Computed values

amorphous Si₃N₄ with 4.3×10¹⁴ cm⁻² NH₂ and 4.3×10¹⁴ cm⁻² NH, reaction N-H* + Hf(NEtMe)4 → N-Hf(NEtMe)3* + HNEtMe (Hf(NEtMe)4 = tetrakis(ethylmethylamido)hafnium) at a full inhibitor layer of butanal (bound by butanal → C4H8O*; 0.9 per nm²), 1.16 nm² cell; HSE06-D3(BJ)//r2SCAN+rVV10 (remark: not checked against measurements; its edge-sharing tetrahedra may be unusually reactive; one patch of a glass that a learned potential made; the slab has a lower form); transition-state energy (relative to the separated reactants): -0.78 eV; shift of the transition-state energy by the inhibitor (inhibited less uninhibited surface, each at its best site): 0.12 eV; reaction energy (from the separated reactants to the adsorbed products): -1.41 eV; reaction energy (from the separated reactants to the separated products): -1.02 eV
cyclo[CH(SiI₂)CHCHCHCH] adsorbate on the Si-terminated PtSi(011) facet (axes b < a < c); rev-vdW-DF2 (remark: this method missed its lab check); formation energy (against HI(g), SiH4(g), CH4(g) and H2(g)): 1.84 eV
CSnTi₂ MAX phase (P6₃/mmc, hexagonal); RPBE (remark: not checked against measurements); electron-phonon coupling constant λ: 0.256; transport electron-phonon coupling constant λ_tr (along a): 0.288; transport electron-phonon coupling constant λ_tr (along c): 0.288; logarithmic average phonon energy ω_log: 27.3 meV
hydroxylated bixbyite In₂O₃(111) (3.4 bridging OH nm⁻²), reaction O-H* + ZnCl2 → O-ZnCl* + HCl (first ligand exchange), 1.78 nm² cell; r2SCAN+rVV10 (remark: this method missed its lab check on barriers); activation barrier (from the adsorbed state): 2.14 eV; transition-state energy (relative to the separated reactants): -0.34 eV; reverse barrier (from an intermediate): 0.49 eV; overall barrier (largest rise from any state to a later one, desorption included): 2.41 eV
wurtzite Al₀.₆₇Sc₀.₃₃N(0001) thin-film capacitor with its top and bottom Pt(111) electrodes shorted together, 8 cation planes thick, ordered alloy with zigzag chains of the rarer cation, fcc Pt strained to fit the film, abrupt single-domain model, with 1/3 N added for each outermost cation at its top interface, polarized away from the top interface; r2SCAN+rVV10 (remark: the same calculation in HSE06 missed its lab check); electron barrier (interface that the polarization points away from): 2.27 eV; electron barrier (interface that the polarization points toward): 2.13 eV; hole barrier (interface that the polarization points away from): 1.02 eV; hole barrier (interface that the polarization points toward): 1.15 eV
single gas-phase pair of neutral Ti and Xe atoms, lowest electronic state found, relative to the separate atoms; scalar-relativistic Hartree-Fock (remark: not checked against measurements); interaction energy (0.6 Å apart): 1097.1 eV; interaction energy (0.7 Å apart): 656.0 eV; interaction energy (0.8 Å apart): 422.7 eV; interaction energy (0.9 Å apart): 285.6 eV; interaction energy (1 Å apart): 195.5 eV; interaction energy (1.1 Å apart): 133.4 eV
adsorbed AlBrCl₂ on Al-terminated Al₃Ti(110); optB88-vdW//rev-vdW-DF2 (remark: the same calculation in rev-vdW-DF2 missed its lab check on binding energies); harmonic free energy of adsorption at 10 Pa (200 °C): -0.78 eV; harmonic free energy of adsorption at 10 Pa (300 °C): -0.52 eV; harmonic free energy of adsorption at 10 Pa (400 °C): -0.26 eV
Al (Fm3̄m, cubic), free-standing 1.15 nm thick (111) film, 5 atomic layers, with 7.3 Cl atoms/nm² adsorbed in an ordered layer on the top face; PBEsol on rescaled r2SCAN geometries; density of states at the Fermi level (per atom of the conductor): 0.394 states/(eV atom)